Formula & Case & Theory & Remark & Charge-state transition level (1+/0) under the CBM [eV] & Charge-state transition level (0/1-) under the CBM [eV] & Charge-state transition level (1+/0) referenced to the VBM [eV] & Charge-state transition level (0/1-) referenced to the VBM [eV] \\
\hline
N on O's site in amorphous InGaZnO4 of low density (4.75 g/cm³) & at an O site originally bonded to Ga at 1.84 Å, Ga at 2.02 Å, In at 2.25 Å, Zn at 2.35 Å & r2SCAN meta-GGA & a learned potential made the glass; not checked against measurements, and a related check on crystals missed; a single hole may be bound too weakly; one site in one model & 0.74 & 0.71 & 0.71 & 0.74 \\